r2SCAN predicts that Pd5Cu2Te (I4/mmm) has a mean interband ε2 from 800 to 2500 nm of 55. r2SCAN gives Al1 Ge1 Pt4 Sc2 (Amm2) an electrons per atom (filled shells, Ge 4s) of 1.5, a band centre from the Fermi level (filled shells, Ge 4s) of -9.53 eV, an electrons per atom (filled shells, Ge 4p) of 2.9 and a band centre from the Fermi level (filled shells, Ge 4p) of -4.41 eV.